Calculated properties

r²SCAN run on MgRhCu4 [#216] finished: imaginary part of the dielectric constant due to interband transitions at 0.5 eV = 76, imaginary part of the dielectric constant due to interband transitions at 0.75 eV = 46, imaginary part of the dielectric constant due to interband transitions at 1 eV = 43, imaginary part of the dielectric constant due to interband transitions at 1.25 eV = 39, imaginary part of the dielectric constant due to interband transitions at 1.5 eV = 35, imaginary part of the dielectric constant due to interband transitions at 2 eV = 29